Ba2HfO4 in I4/mmm (-3% uniaxial strain along [001]) was studied in PET-OMat-S (machine-learned potential), where its V/N equals 16.8 Å³/atom.

Within DFT (PBE), La4Y2O9 in R3 (+0.5% biaxial strain in the (0001) plane) is found to have an electron band mass of 1.14 mₑ.